With DFT (r2SCAN), we obtain for Al1 Rh1 Ti1 (P-62m) a principal EFG component Vzz at the Ti site of -1.26 ×10²¹ V/m², a ηQ(Ti) of 0.56, a Ti quadrupolar coupling magnitude of 7.55 MHz, a frequency of the uppermost Ti NQR line of 1.57 MHz, a principal EFG component Vzz at the Al site of 2.20 ×10²¹ V/m² and a ηQ(Al) of 0.34.

With r2SCAN+rVV10, we obtain for At1 Sb1 Te1 (P3m1) an atomic volume of 37.4 Å^3/atom.

Calculations on HfCo4Rh (F-43m) with DFT (r2SCAN) yield an enthalpy of formation of -0.27 eV per atom.

With r2SCAN+rVV10, we obtain for Bi1 Sb2 Sc3 (Immm) an ε2^inter(3 eV) of 15 and an ε2^inter(5 eV) of 7.6.